Sn2Se3S (C2) by r2SCAN+rVV10 (remark: doubtful: it relaxed to a cell whose proportions differ from the given one's by over 8%) => calculated electronic band gap 1.6 eV